Calculated properties

r2SCAN meta-GGA predicts that Ga_Si (6-fold site) in monoclinic HfGe2Si3N8 (space group C2/m) (1/6 substitution) has a length of lattice vector a of 10.04 Å, a cell length b of 5.829 Å, a c of 5.768 Å, an average nearest-neighbor distance at the 6-coordinate dopant site of 2.071 Å and a volume change per atom of 1.670 %.
r2SCAN meta-GGA gives tetragonal Ba4Mg3 (space group I4/mmm) a length of lattice vector a of 4.267 Å and a c of 35.31 Å.
HSE06 hybrid DFT predicts that rhombohedral Hf3N4 (space group R-3m) has a length of lattice vector a of 3.396 Å, a c of 25.20 Å, a density of 11.71 g/cm^3, a nearest-neighbor distance averaged over all atoms of 2.129 Å and a shortest interatomic distance of 2.028 Å. In experiments on Hf3N4 (cubic (c-Hf3N4), I-43d), the density is 13.06 g/cm³.
HSE06 hybrid DFT predicts that Ru_In in hexagonal YInO3 (space group P63cm) (1/6 substitution) has a length of lattice vector a of 6.274 Å, a c of 12.17 Å, an average nearest-neighbor distance at the 5-coordinate dopant site of 2.067 Å and a volume change per atom of -0.758 %.
HSE06 hybrid DFT gives Pb_Sn in chalcopyrite ZnSnAs2 (1/8 substitution) a length of lattice vector a of 5.901 Å, a c of 11.80 Å, an average nearest-neighbor distance at the 4-coordinate dopant site of 2.691 Å and a volume change per atom of 0.623 %.
r2SCAN+D3(BJ) predicts that Nb_Hf in trigonal Hf2TiS2Se4 (space group P-3m1) (1/8 substitution) has a length of lattice vector a of 3.622 Å, a c of 18.04 Å, an average nearest-neighbor distance at the 6-coordinate dopant site of 2.608 Å and a volume change per atom of -1.460 %.
r2SCAN meta-GGA predicts that O_N (site 2 of 8) in monoclinic ordered In0.125Al0.875N (space group Pm) (1/16 substitution) has a length of lattice vector a of 5.489 Å, a cell length b of 3.156 Å, a c of 10.28 Å, an average nearest-neighbor distance at the 4-coordinate dopant site of 2.024 Å and a volume change per atom of 1.229 %.
r2SCAN meta-GGA gives Ag substituting for Ge in Cu2GeS3 (space group Imm2) (1 in 5) a length of lattice vector a of 3.729 Å, a cell length b of 11.13 Å, a c of 5.330 Å, an average nearest-neighbor distance at the 4-coordinate dopant site of 2.466 Å and a volume change per atom of 0.713 %.
r2SCAN meta-GGA predicts that NbW2MoCo8 (space group P-4m2) has a length of lattice vector a of 4.731 Å and a c of 6.702 Å.
DFT (PBEsol) predicts that Ag_Pt in tetragonal Co4Pt4Ni (space group I4/mmm) (1/12 substitution) has a length of lattice vector a of 7.937 Å, a c of 3.638 Å, an average nearest-neighbor distance at the 12-coordinate dopant site of 2.665 Å and a volume change per atom of 0.395 %.
r2SCAN meta-GGA predicts that cubic Fr2HgF6 (space group Fm-3m) has a length of lattice vector a of 9.306 Å.
DFT (PBEsol) predicts that Al_B (site 2 of 2) in orthorhombic NiB4O7 (space group Cmcm) (1/16 substitution) has a length of lattice vector a of 11.02 Å, a cell length b of 6.359 Å, a c of 5.196 Å, an average nearest-neighbor distance at the 4-coordinate dopant site of 1.711 Å and a volume change per atom of 2.754 %.
r2SCAN meta-GGA predicts that hexagonal Hf4C3Ge (space group P63/mmc) has a length of lattice vector a of 3.301 Å and a c of 23.92 Å.
r2SCAN meta-GGA predicts that monoclinic K2N2Cl (space group C2/m) has a length of lattice vector a of 7.505 Å, a cell length b of 4.230 Å, a c of 8.010 Å, a density of 2.005 g/cm^3, a nearest-neighbor distance averaged over all atoms of 2.184 Å and a β angle of the conventional unit cell of 112.6 degrees.
r2SCAN meta-GGA predicts that Mg_Cu in C16 Al2Cu (Mg doping level: 25%) has a length of lattice vector a of 6.142 Å, a c of 4.920 Å, an average nearest-neighbor distance at the 10-coordinate dopant site of 2.685 Å and a volume change per atom of 7.443 %.
r2SCAN meta-GGA predicts that Bi_Hf (next to 6 Se) in a sheet of Hf3Zr2S4Se6 (1/6 substitution) has a length of lattice vector a of 3.755 Å, a cell length b of 16.47 Å, a geometric thickness (center to center of the outermost atoms) of 3.421 Å, an average nearest-neighbor distance at the 6-coordinate dopant site of 2.859 Å and a relative change in area per atom of 1.513 %.
r2SCAN meta-GGA gives Hf_Y in cubic Mg4LaY (space group F-43m) (1/8 substitution) a length of lattice vector a of 8.633 Å, an average nearest-neighbor distance at the 16-coordinate dopant site of 3.565 Å and a volume change per atom of -1.262 %.
r2SCAN meta-GGA gives Ge substituting for Si (site 2 of 4) in WSi4C5 (space group P3m1) (1 in 16) a length of lattice vector a of 3.097 Å, a c of 13.16 Å, an average nearest-neighbor distance at the 4-coordinate dopant site of 1.954 Å and a volume change per atom of 0.716 %.
r2SCAN meta-GGA gives tetragonal RbReO4 (space group I41/a) a length of lattice vector a of 5.889 Å and a c of 12.99 Å. Experimentally, it has a = 5.803, c = 13.167 Å (scheelite).
r2SCAN meta-GGA predicts that MgY3Cu8 (space group Cm) has a length of lattice vector a of 8.905 Å, a cell length b of 5.145 Å and a c of 8.957 Å.
r2SCAN meta-GGA gives Ca3LaNi8 (space group R3m) a length of lattice vector a of 5.063 Å and a c of 24.82 Å.
r2SCAN+D3(BJ) gives Al_Sn in trigonal TiSnPt2Se8 (space group P3m1) (1/4 substitution) a length of lattice vector a of 3.710 Å, a c of 22.21 Å, an average nearest-neighbor distance at the 6-coordinate dopant site of 2.569 Å and a volume change per atom of -2.584 %.
r2SCAN meta-GGA gives monoclinic In2GaAlNP3 (space group Cm) a length of lattice vector a of 6.679 Å, a cell length b of 3.858 Å, a c of 12.83 Å, a density of 4.418 g/cm^3, a nearest-neighbor distance averaged over all atoms of 2.261 Å and an avg. NN distance (Ga) of 1.949 Å.
r2SCAN meta-GGA gives orthorhombic ordered InCl0.25I0.75 (space group Cmmm) a length of lattice vector a of 9.581 Å, a cell length b of 13.67 Å and a c of 4.872 Å.